formula & system & method & remark & result \\
\hline
OH-terminated amorphous SiO$_2$ (4.1 OH nm⁻²) & etch step (*O)2SiF2 + HF(g) + iPrOH(g) → (*O)SiF3 + *OH + CH3(CH(CH3)(OH))(g) (HF breaking the Si-O back bond, with iPrOH as the proton's relay; once the site has reacted with 1 HF), at the Si that starts bonded to F at 1.57, F at 1.58, O at 1.60 and O at 1.61 Å, whose 1.61 Å bond breaks, 1.45 nm² cell & RPBE//r2SCAN+rVV10 & not checked against measurements; one patch of a glass that a learned potential made; one site of one small amorphous model; the surface is metastable, as it has a lower form & coadsorption energy E$_{coads}$ of both reactant molecules (negative = bound) -0.36 eV; reaction energy from separated reactants to separated products -0.45 eV; ΔE (separated reactants → adsorbed products) -0.36 eV; desorption energy of the gas-phase product -0.09 eV \\
Si(111), with one H on each top Si atom & etch step (*Si)3SiH + HBr(g) → (*Si)2SiHBr + *SiH (HBr breaking the Si-Si back bond), 1.15 nm² cell & transition-state theory on r2SCAN+rVV10 & this method missed its lab check on barriers & log10 of the rate per empty site in s⁻¹ for gas-phase reactant at 1 Torr crossing the barrier at 25 °C -21.0; log10 of the rate per empty site in s⁻¹ for gas-phase reactant at 1 Torr crossing the barrier at 250 °C -10.6; log10 of the rate per empty site in s⁻¹ for gas-phase reactant at 1 Torr crossing the barrier at 600 °C -5.0; log10 of the rate constant (s⁻¹) from the adsorbed state at 25 °C -13.4 \\
AsIn & Zr replacing In, charge +1 & DFT (PBEsol) & the host's gap nearly or wholly closes in this functional & direction-independent on-site spring constant k of zirconium 11.5 eV/Å² \\
gas-phase electron-impact dissociative ionization e + Co(SiH$_3$)(CO)$_2$ → Co(SiH$_3$)(CO)⁺ + CO + 2e & - & PBE0-D3(BJ)//ωB97X-D3(BJ) & not checked against measurements; a ground state's spin is unsure & 0 K thermochemical limit for the reaction 8.60 eV \\